{"formula": "orthorhombic La3Ge5", "sg": "Fdd2", "xc": "DFT (r2SCAN)", "La 5d orbital occupancy per atom": 2.1, "band center ε_5d − EF of occupied La states [eV]": -2.38, "La 4f orbital occupancy per atom": 0.2, "band center ε_4f − EF of occupied La states [eV]": -1.71, "Ge 4s orbital occupancy per atom": 1.3, "band center ε_4s − EF of occupied Ge states [eV]": -8.55}
{"formula": "Mg3HgCl8", "sg": "R-3m", "xc": "r2SCAN+rVV10", "Hg 5d orbital occupancy per atom": 10, "Hg 5d-band center vs. VBM (occupied states) [eV]": -5.26, "Cl 3p orbital occupancy per atom": 5.7, "Cl 3p-band center vs. VBM (occupied states) [eV]": -1.98}
{"formula": "monoclinic C2H7MnO8P", "sg": "P2_1/c", "xc": "r2SCAN+U+rVV10", "P 3p orbital occupancy per atom": 1.3, "P 3p-band center vs. VBM (occupied states) [eV]": -6.54, "O 2p orbital occupancy per atom": 4.9, "O 2p-band center vs. VBM (occupied states) [eV]": -4.64}
{"formula": "La2AgSn", "sg": "P4/mmm", "xc": "DFT (r2SCAN)", "Sn 5s orbital occupancy per atom": 1.4, "band center ε_5s − EF of occupied Sn states [eV]": -7.09, "Sn 5p orbital occupancy per atom": 2.9, "band center ε_5p − EF of occupied Sn states [eV]": -1.66}
{"formula": "tetragonal ScZr2TiBi2", "sg": "I4mm", "xc": "DFT (r2SCAN)", "Sc 3d orbital occupancy per atom": 1.8, "band center ε_3d − EF of occupied Sc states [eV]": -1.87, "Zr 4d orbital occupancy per atom": 3.2, "band center ε_4d − EF of occupied Zr states [eV]": -1.51, "Ti 3d orbital occupancy per atom": 2.9, "band center ε_3d − EF of occupied Ti states [eV]": -1.17}
{"formula": "Ca6Ge2NS", "sg": "P21/c", "xc": "r2SCAN+rVV10", "Ge 4s orbital occupancy per atom": 1.7, "band center ε_4s − EF of occupied Ge states [eV]": -7.15, "Ge 4p orbital occupancy per atom": 4.2, "band center ε_4p − EF of occupied Ge states [eV]": -0.69, "N 2p orbital occupancy per atom": 4.9, "band center ε_2p − EF of occupied N states [eV]": -1.82}
{"formula": "FeNi", "sg": "Pnma", "xc": "DFT (r2SCAN)", "Fe 3d orbital occupancy per atom": 6.7, "band center ε_3d − EF of occupied Fe states [eV]": -3.09, "Ni 3d orbital occupancy per atom": 8.8, "band center ε_3d − EF of occupied Ni states [eV]": -2.40}
{"formula": "monoclinic ordered Ni5Ga1.5Al1.5", "sg": "Pm", "xc": "DFT (r2SCAN)", "Ni 3d orbital occupancy per atom": 8.9, "band center ε_3d − EF of occupied Ni states [eV]": -2.22, "Ga 4s orbital occupancy per atom": 1.2, "band center ε_4s − EF of occupied Ga states [eV]": -7.81, "Ga 4p orbital occupancy per atom": 2.5, "band center ε_4p − EF of occupied Ga states [eV]": -4.61}
{"formula": "FeZn3", "sg": "Pm-3m", "xc": "DFT (r2SCAN)", "Fe 3d orbital occupancy per atom": 7.1, "band center ε_3d − EF of occupied Fe states [eV]": -2.34, "Zn 3d orbital occupancy per atom": 10, "band center ε_3d − EF of occupied Zn states [eV]": -7.70}
{"formula": "tetragonal Pt2ZnIn", "sg": "I4/mmm", "xc": "DFT (r2SCAN)", "Pt 5d orbital occupancy per atom": 9.1, "band center ε_5d − EF of occupied Pt states [eV]": -3.72, "Zn 3d orbital occupancy per atom": 10, "band center ε_3d − EF of occupied Zn states [eV]": -7.90, "In 5s orbital occupancy per atom": 1.2, "band center ε_5s − EF of occupied In states [eV]": -7.18}
{"formula": "cubic Sr2BiAlO6", "sg": "Fm-3m", "xc": "DFT (r2SCAN)", "Bi 6s orbital occupancy per atom": 0.9, "Bi 6s-band center vs. VBM (occupied states) [eV]": -9.27, "Bi 6p orbital occupancy per atom": 1.1, "Bi 6p-band center vs. VBM (occupied states) [eV]": -4.64, "Al 3p orbital occupancy per atom": 0.7, "Al 3p-band center vs. VBM (occupied states) [eV]": -3.91}
{"formula": "tetragonal Ca2IrBiN", "sg": "P4/mmm", "xc": "DFT (r2SCAN)", "Ir 5d orbital occupancy per atom": 7.7, "band center ε_5d − EF of occupied Ir states [eV]": -2.67, "Bi 6s orbital occupancy per atom": 1.9, "band center ε_6s − EF of occupied Bi states [eV]": -10.86, "Bi 6p orbital occupancy per atom": 4.4, "band center ε_6p − EF of occupied Bi states [eV]": -2.25}
{"formula": "rhombohedral Y2Ni2Se", "sg": "R-3m", "xc": "DFT (r2SCAN)", "Y 4d orbital occupancy per atom": 2.1, "band center ε_4d − EF of occupied Y states [eV]": -2.99, "Ni 3d orbital occupancy per atom": 8.8, "band center ε_3d − EF of occupied Ni states [eV]": -2.31, "Se 4p orbital occupancy per atom": 4.7, "band center ε_4p − EF of occupied Se states [eV]": -4.29}
{"formula": "tetragonal AgCuIn2Te4", "sg": "I-4", "xc": "r2SCAN+rVV10", "In 5p orbital occupancy per atom": 1.7, "Te 5s orbital occupancy per atom": 1.7, "Te 5s-band center vs. VBM (occupied states) [eV]": -11.48, "Te 5p orbital occupancy per atom": 4.5, "Te 5p-band center vs. VBM (occupied states) [eV]": -2.96}
{"formula": "SrMnRuP2", "sg": "I-4m2", "xc": "DFT (r2SCAN)", "Mn 3d orbital occupancy per atom": 5.8, "band center ε_3d − EF of occupied Mn states [eV]": -2.88, "Ru 4d orbital occupancy per atom": 7.5, "band center ε_4d − EF of occupied Ru states [eV]": -3.12, "P 3p orbital occupancy per atom": 4.0, "band center ε_3p − EF of occupied P states [eV]": -4.18}
{"formula": "monoclinic FeSn2O2Cl2", "sg": "C2/m", "xc": "r2SCAN+U+rVV10", "Fe 3d orbital occupancy per atom": 6.2, "Fe 3d-band center vs. VBM (occupied states) [eV]": -3.35, "Sn 5s orbital occupancy per atom": 1.7, "Sn 5s-band center vs. VBM (occupied states) [eV]": -4.39, "Sn 5p orbital occupancy per atom": 1.1, "Sn 5p-band center vs. VBM (occupied states) [eV]": -3.27}